Simulation summary

## nonpolar o-phase (Pbcn) ZrO₂ (100) film with 6 layers of metal ions and vacuum on both sides, 5.0 x 5.6 x 5.2 Å reference cell for hkl, uncovered surfaces
r2SCAN+rVV10 results
remark: not checked against measurements; the Pbcn crystal isn't quite a minimum; it may have no barrier to the lower form; only metastable
cation interlayer distance d_1,2, counted from the surface and averaged over the two sides of the slab: 2.476 angstrom
cation interlayer distance d_2,3, counted from the surface and averaged over the two sides of the slab: 2.546 angstrom
cation interlayer distance d_3,4, counted from the surface and averaged over the two sides of the slab: 2.516 angstrom